Computed values

formula	space group	theory	result
trigonal Cl$_{6}$ReV	P-31c	r2SCAN+U+rVV10	ΔH$_{f}$ -1.15 eV atom⁻¹
trigonal Cl$_{6}$NiRb$_{2}$	P-3m1	DFT (r2SCAN)	ε$_{elec}$ from r2SCAN 4.34